Simulation summary

Au3 N4 Ti6 (R3m, no. 160) by DFT-r2SCAN (remark: the magnetic order is undecided) -> maximum local moment m$_{max}$ 0.38 μB, saturation magnetization 0.00 T, magnitude of the spin polarisation P at the Fermi energy 0.00 %, energy gain of the FM state over the most stable alternative spin configuration -3 meV per magnetic atom
ramsdellite TiO2 (Pnma) by r2SCAN+U -> density ρ 3.87 g cm⁻³, E$_{compound}$ − E$_{competing}$ phases 57 meV per atom [measured: density 3.87 g/cm³ (TiO2-R (ramsdellite))]